Simulation summary

tetragonal Al2 Hg2 Sr1 [I4/mmm, No. 139]; HSE06 hybrid DFT; formation energy: -0.3 eV/atom